Calculated properties

Measurements on the (110) surface of GaP (F-43m) find an ionisation energy of 5.98 eV (single crystal, (110) face, 1x1 surface). With PBE+SOC, we obtain for the (110) face of GaP (gallium monophosphide) (9.6 Å film) a valence band maximum below the vacuum level of 5.3 eV. With SevenNet-l3i5 (machine-learned potential), we obtain for a neutral Al-site vacancy (site 1 of 4) in monoclinic InAl4P5 (Cm) (30-atom cell, from the pure elements) a formation energy of 3.9 eV.